Computed values

1. cubic molybdenum (Mo) [#229], impurity-diffusion jump of one tungsten atom into a neighboring molybdenum vacancy, jump vector (0.5, 0.5, 0.5) in fractional coordinates, jump length 2.73 Å: RPBE (remark: not checked against measurements) energy barrier E$_{b}$ 1.43 eV
2. Cp adsorbed on Al-terminated θ-CuAl2(001) precovered with 10.9 Al per nm², 1.46 nm² cell: RPBE//rev-vdW-DF2 (remark: the same calculation in rev-vdW-DF2 missed its lab check on clean surfaces) formation energy relative to CH$_{4}$(g) and H$_{2}$(g) 6.23 eV, adsorption energy penalty vs. the clean surface (positive = weaker binding) -0.03 eV
3. hydroxylated monoclinic ZrO2(001), with 7.5 bridging OH per nm², reaction O-H* + HfCp(NMe2)3 → O-Hf(C5H5)(NMe2)2* + HNMe2 (first ligand exchange), calculated in a cell of 1.07 square nanometers: r2SCAN+rVV10 outward dipole of the supercell after the reaction and removal of any gaseous by-product, minus that of the pre-reaction surface 0.13 e Å
4. zinc blende gallium phosphide [#216], phosphorus-site vacancy ($\mathrm{V_{P}}$), charge -2, spin 1/2, about C2 symmetry, nucleus: Ga with 3 P at 2.41 to 2.57 Å and 1 Ga at 2.84 Å, with the most spin, mean of 2 alike: HSE06 (remark: this charge is never the stable one) net spin within the atom's Voronoi cell 0.161 electrons, integrated s spin density inside the atomic PAW sphere 0.093 electrons, N$_{p}$↑ − N$_{p}$↓ in the atom's PAW sphere 0.042 electrons, N$_{d}$↑ − N$_{d}$↓ in the atom's PAW sphere 0.004 electrons
5. low-density a-InGaZnO$_{4}$ (ρ = 4.75 g/cm³), Zn atom (bonded to 5 O at 1.98 to 2.22 Å), undefected host, quenched structure no. 6: r2SCAN (remark: such values missed their lab check; a learned potential made the glass) zinc-67 quadrupolar coupling C_Q 17.4 MHz, quadrupolar asymmetry parameter η$_{Q}$ 0.77
6. gas-phase oxygen transfer Ir(acac)(CO) + N2O → IrO(acac)(CO) + N2, acac: acetylacetonate: transition-state theory with Eckart tunneling on r2SCAN-D4//ωB97X-D3(BJ) (remark: the same calculation in ωB97M-V missed its lab check on rates; needs a change of spin, so may be far slower; strong spin-orbit coupling is left out) log10(k$_{∞}$/cm³ molecule⁻¹ s⁻¹) at 100 °C on the singlet surface -13.3, log10(k$_{∞}$/cm³ molecule⁻¹ s⁻¹) at 200 °C on the singlet surface -13.4, log10(k$_{∞}$/cm³ molecule⁻¹ s⁻¹) at 300 °C on the singlet surface -13.5, log10(k$_{∞}$/cm³ molecule⁻¹ s⁻¹) at 400 °C on the singlet surface -13.5
7. fluorinated (010)-oriented beta-phase Ga$_{2}$O$_{3}$, fluorine areal density 11.6×10¹⁴ cm⁻², ligand transfer F* + BCl3 → Cl* + BFCl2, which hands Cl to a top Ga atom (originally bonded to 3 F and 2 O; already with 1 Cl in place of as many F), simulation cell with a 1.37 nm² cross-section parallel to the surface: ωB97M-V//r2SCAN+rVV10 (remark: not checked against measurements; the ligand ends on another atom; the surface is metastable, as it has a lower form) ΔE$_{r}$ from isolated reactants to desorbed products -0.99 eV
8. amorphous In-Ga-Zn oxide (In:Ga:Zn = 2:2:1), O atom (bonded to 1 In and 2 Ga at 1.83 to 2.27 Å), defect-free, quenched sample 8: r2SCAN (remark: such values missed their lab check; a learned potential made the glass) ¹⁷O quadrupole coupling C_Q (eQV_zz/h) 4.78 MHz, quadrupolar asymmetry parameter η$_{Q}$ 0.42
9. In-Ga-Zn oxide (amorphous, 1:3:6 metal atomic ratio), In atom (bonded to 5 O; 3.98 Å from the defect) at an O vacancy (charge +2; the missing O was bonded to 4 Zn; nearest metals Zn at 2.2 Å, Zn at 2.3 Å, Zn at 2.5 Å, Zn at 2.6 Å and Zn at 2.7 Å): r2SCAN (remark: such values missed their lab check, which had only other elements; a learned potential made the glass) C_Q (e²qQ/h) of ¹¹⁵In -267 MHz, quadrupolar asymmetry parameter η$_{Q}$ 0.68
10. the Al adatom on Al/Pt-terminated fluorite PtAl2(110), ideal cut: RPBE (remark: the same calculation in r2SCAN missed its lab check on pure metals' adatoms; this ideal face wouldn't be stable in equilibrium) activation energy for migration along [-110] 0.76 eV, migration barrier perpendicular to [-110] 1.44 eV
11. isolated neutral Be–Ti diatomic system, lowest electronic state found, relative to the separated-atom limit: scalar-relativistic Hartree-Fock (remark: not checked against measurements) energy relative to the separated atoms at R = 0.07 Å 11176.6 eV, energy relative to the separated atoms at R = 0.1 Å 6611.2 eV, energy relative to the separated atoms at R = 0.125 Å 4660.2 eV, energy relative to the separated atoms at R = 0.15 Å 3457.6 eV, energy relative to the separated atoms at R = 0.2 Å 2078.5 eV, energy relative to the separated atoms at R = 0.25 Å 1327.0 eV
12. cyclo[C(CH$_{2}$CH$_{3}$)(O)CHCHCHCH]* → CH$_{3}$CH$_{2}$C(O)CHCHCHCH* on Ru(0001): rev-vdW-DF2 TS bond distance of the cleaving C–C bond 1.95 Å, ν‡ (magnitude of the imaginary frequency, fixed slab) 325 1/cm, net atomic Bader charges summed over the adsorbate in the transition state -0.88 e, ZPVE correction to the forward barrier height -0.06 eV
13. amorphous SiO2 with 4.1 OH per nm², C atom (in a molecule with no bond to the surface; bonded to 2 H and 2 C) of intact adsorbed Si(nPr)(OMe)3, coverage 0.69 per nm²: PBEsol ΔSCF on r2SCAN+rVV10 geometries (remark: its lab check passed, but had no case like this; one small patch, and a learned potential made the glass; the surface is metastable, as it has a lower form) C 1s XPS peak position on a binding-energy scale zeroed at the adsorbate-free surface's vacuum level and calibrated with one measured line 290.06 eV
14. isolated neutral Al–Pd diatomic system, lowest state found, classical two-body scattering using the repulsive portion of V(R), COM collision energy: scalar-relativistic LDA (remark: not checked against measurements) momentum transfer cross-section σ$_{mt}$ at a collision energy of 100 eV 3.55 Å², momentum transfer cross-section σ$_{mt}$ at a collision energy of 300 eV 2.20 Å², momentum transfer cross-section σ$_{mt}$ at a collision energy of 1000 eV 1.10 Å², momentum transfer cross-section σ$_{mt}$ at a collision energy of 3000 eV 0.527 Å²
15. an isolated pair of neutral Co and Os atoms, lowest electronic state found, relative to the separate atoms: scalar-relativistic PBE0 (remark: not checked against measurements; lacks spin-orbit coupling, which matters here) energy relative to the separated atoms at R = 1.6 Å 4.383 eV, energy relative to the separated atoms at R = 1.8 Å -0.149 eV, energy relative to the separated atoms at R = 2 Å -1.580 eV
16. diamond cubic Si [Fd-3m], Gd on Si's site, with the pure elements as reservoirs: r2SCAN with HSE06 band edges (remark: not converged with the cell's size; the guest's 4f shell is frozen; not checked against measurements) formation energy ΔE$_{f}$ with the Fermi level at the center of the bandgap 2.44 eV, energetically most favorable charge state, Fermi level halfway between VBM and CBM 0.00 e
17. acac adlayer on Al/Ir-terminated IrAl(110), 1.02 nm² cell, acac: acetylacetonate: rev-vdW-DF2 (remark: not checked against measurements; the surface itself rearranges) coverage-dependent average formation energy per adsorbate, θ = 2.9 nm⁻², relative to CH$_{4}$, H$_{2}$O and H$_{2}$ in the gas phase 3.93 eV
18. Cl at the coincidence interface of Rh(111) with N-terminated wurtzite AlN(000-1), substituting on the most open Rh site, one solute atom per 0.75 nm², matched at 4:3 surface cells, rotated by 30°, AlN strained by -0.1% and -0.1%: r2SCAN (remark: not checked against measurements; an idealized interface, with no sites tried inside the AlN) E$_{seg}$ relative to a substitutional site in bulk Rh (negative if bound) -1.66 eV
19. CH$_{3}$NCCH$_{2}$* → CH$_{3}$NC* + CH$_{2}$* reaction on silicon-terminated MnP-type RhSi(011) (axes b < a < c): r2SCAN+rVV10//rev-vdW-DF2 (remark: the same calculation in rev-vdW-DF2 missed its lab check) activation barrier relative to the adsorbed reactant 1.51 eV, E$_{TS}$ − E(gas-phase reactant) -1.04 eV
20. star-C4 adsorbed on Si-terminated Mo3Si(110), star-C4: three bare carbon atoms around a fourth: rev-vdW-DF2 (remark: the surface itself rearranges) shortest adsorbate-to-substrate C–Si bond distance 1.86 Å, shortest adsorbate-to-substrate C–Mo bond distance 1.99 Å, longest intra-adsorbate C-C bond length 1.52 Å
21. polar orthorhombic (Pca21) HfO2 with Nb on 6.25% of the cation sites and N on 3.12% of the anion sites, stress-free, one quasi-random Hf30Nb2O62N2 cell, lowest unconstrained path found for polarization reversal in 32 formula units: r2SCAN (remark: not checked against measurements) ΔE$_{sw}$ (switching barrier) 66.9 meV per formula unit
22. adsorbate-free Rh(111), Ti atom (in Cl3Ti; bonded to 3 Cl, and to 3 Rh of the surface) of the adsorbed product of the step TiCl4 → TiCl3* + Cl*, areal coverage of 1.01 per square nanometer: r2SCAN ΔSCF on r2SCAN+rVV10 geometries (remark: its lab check passed, but had no case like this; its calibration, in a metal, may not carry over; the product may have lower forms; less sure for a transition metal in a compound) titanium 2p3/2 electron binding energy below the Fermi level after calibration against a single experimental peak 455.08 eV
23. gas-phase reaction Te(iBu)2 → TeH(iBu) + Me2C=CH2: CCSD(T)//PBE0-D3(BJ) (remark: not checked against measurements) ΔH(298 K) of reaction 81.4 kJ/mol
24. Si-terminated NiSi$_{2}$(111): SiH$_{3}$OC(CH$_{3}$)(CHC(CH$_{3}$)(O))* -> SiH$_{2}$OC(CH$_{3}$)(CHC(CH$_{3}$)(O))* + H*: harmonic transition-state theory on optB88-vdW//rev-vdW-DF2 (remark: the same calculation in rev-vdW-DF2 missed its lab check on barriers) log10 of the backward rate constant in site⁻¹ s⁻¹ at 300 °C and unit coverages 1.0, log10 of the reaction probability per incident gas molecule at 300 °C 0.0
25. cubic silver (Ag) [#225], unsupported (111) film with a thickness of 0.24 nm, made, number of atomic layers N = 1: RPBE on rescaled r2SCAN geometries (remark: not checked against measurements) energy ΔE above the bulk crystalline phase (T = 0 K) 0.393 eV atom⁻¹, excess energy normalized by the nominal surface area at 0 K 0.41 J/m2
26. bare TiN(100) surface, surface Ti atom (bonded to 5 N, and to F of the adsorbate; 0.1 Å below the adsorbate-free surface's top heavy atom; one of 2 alike) beside intact adsorbed hexafluorobutadiene, areal coverage of 0.86 per square nanometer: PBEsol ΔSCF on r2SCAN+rVV10 geometries (remark: its lab check passed, but had no case like this; partly dissociated, with a bond stretched by over 18%; at best metastable, as a reacted form is lower) binding energy offset of the titanium 2p3/2 photoemission peak from the substrate's own peak 0.26 eV
27. rutile-type TiO$_{2}$ with 2 substitutional Y on the Ti sublattice and 2 interstitial Li per 8-formula-unit cell, lowest arrangement found, stress-free, space group Ima2: PBEsol (remark: not checked against measurements) ω$_{min}$ of the optical phonons at Γ (26-atom cell, nonanalytic term excluded) 52 1/cm, highest Γ-point optical phonon frequency (26-atom cell, without LO-TO splitting) 819 1/cm
28. amorphous In-Ga oxide (In:Ga = 1:1), O atom (of a hydroxyl; neighbours In at 2.18 Å (which has 6 O), In at 2.22 Å (6 O), In at 2.38 Å (7 O); H at 0.980 Å; 0.98 Å from the defect) at interstitial H (charge +1; as a hydroxyl; nearest metals In at 2.6 Å, In at 2.7 Å, In at 2.7 Å, In at 3.0 Å and Ga at 3.0 Å), 1 eV broadening, energy scale calibrated to ZnO's measured peak: r2SCAN with a full core hole (remark: such values missed their lab check; a learned potential made the glass; includes a lasting rearrangement of the glass) leading-edge position of the O K-edge XAS at σ$_{abs}$ = 0.25 Mb 533.56 eV, centroid energy of the O K-edge absorption spectrum between 528 and 548 eV 539.03 eV, E$_{peak}$ (O K-edge XAS, peak 1 of 3) 536.1 eV, O K-edge absorption peak energy (2nd of 3 peaks) 539.3 eV, energy of the 3rd of 3 peaks in the O K-edge XAS spectrum 545.6 eV
29. Si$_{40}$C$_{44}$H$_{60}$ model of a-SiC:H at 42 at% H, reaction Si-C + H2O → Si-OH + H-C of one molecule with one Si-C bond, lowest obtained in a survey of bonds of the same type: PBE0-D3(BJ) on r2SCAN+rVV10 geometries (remark: the same calculation in r2SCAN+rVV10 missed its lab check on reaction energies; the glass is a bond-switching model) energy of the product minus that of the free molecule plus the empty glass -1.56 eV
30. free-standing Hf$_{0.5}$Zr$_{0.5}$O$_{2}$ slab (parent phase: tetragonal P42/nmc, orientation: (100), cation layers: 8), orientation given for a 3.6 Å × 3.6 Å × 5.2 Å cell, alternating hafnium and zirconium planes, 2×1 lateral cell, bare surfaces: r2SCAN+rVV10 (remark: not checked against measurements; it may have no barrier to the lower form; only metastable) mean cation q$_{Bader}$ (cation layer 7 from the higher-E$_{vac}$ face) 2.65 e, mean cation q$_{Bader}$ (cation layer 8 from the higher-E$_{vac}$ face) 2.60 e
31. the aqueous cleavage of the Ge-O bond of GeH2(SiH3)-OH (a cluster model of SiGe) by OH⁻, 3 further explicit waters, etchant at 1 mol/L, associative path: ωB97M-V/SMD//B3LYP-D4 (remark: this method missed its lab check) Gibbs energy change ΔG for forming the prereaction complex from the separated reactants at 25 °C 15.4 kJ/mol, G$_{rel}$ of the Ge–O bond-forming, H-transfer transition state TS1 (25 °C, zero at separated reactants) 39.2 kJ/mol, free energy of the adduct intermediate relative to the isolated reactants at 25 °C 30.8 kJ/mol, G(TS2) − G(separated reactants) for Ge–O bond breaking with H transfer at 25 °C 38.4 kJ/mol, relative Gibbs energy of the post-reaction complex (25 °C, separated reactants as zero) 18.1 kJ/mol
32. the gas-phase dissociative ionization e⁻ + SiH(NCO) → SiH + NCO⁺ + 2 e⁻: ωB97M-V//ωB97X-D3(BJ) (remark: not checked against measurements) thermodynamic threshold energy at 0 K 16.42 eV